First-principles data

With LC-ωPBE-D3(BJ)/SMD//B3LYP-D4, we obtain for HF-induced Ge-Ge bond breaking in GeH₂F-GeH₃ (a germanium cluster model) in water (explicit solvation by 3 further H2O, 1 mol dm⁻³ etchant, by an associative mechanism) (remark: this method missed its lab check; in ωB97M-V/SMD it lies below a neighboring minimum, so is no barrier from that side) a free energy of TS1 with respect to the isolated reactants at 25 °C (Ge–F formation with 2 H transfers) of 40.7 kJ mol⁻¹.
Calculations on the gas-phase dissociation SnMe2(OH)2 → SnMe2(OH) + OH with r²SCAN-D4//ωB97X-D3(BJ) (remark: not checked against measurements) yield a bond strength (BDE, 0 K) of 3.88 eV.
Calculations on a Ga atom (neighbours O at 1.84, 1.87 and 1.87 Å; H at 1.62 Å; nearest metal Zn at 3.16 Å; 1.62 Å from the defect) at an O vacancy holding two H (charge 0; as two H on metals; the missing O was bonded to 2 In, 1 Ga and 1 Zn; nearest metals In at 2.0 Å, Ga at 2.3 Å, In at 2.5 Å, Zn at 2.5 Å and Zn at 3.4 Å) in InGaZnO₄ in a low-density amorphous state at 4.75 g/cm³ with LAK on r²SCAN geometries (remark: such values missed their lab check; a learned potential made the glass; the sign means little, as η is near 1) yield a ⁷¹Ga QCC (C_Q) of 10.4 MHz and a ηQ of 0.88.
Calculations on the reaction B(CH₃)₃(g) + SiH₄(g) → CH₃B(CH₃)SiH₃(g) + CH₄(g) with r²SCAN-D4//ωB97X-D3(BJ) (remark: not checked against measurements) yield an enthalpy of activation at 298 K (singlet pathway, from separated reactants) of 108.4 kJ mol⁻¹.